Simulation summary

compound; symmetry; functional; average DOS within approximately ±0.2 eV of the Fermi level [states/eV per atom]
In2AlBi3; Cm; r2SCAN; 0.405
In3BSbAs3; R3m; r2SCAN; 0.023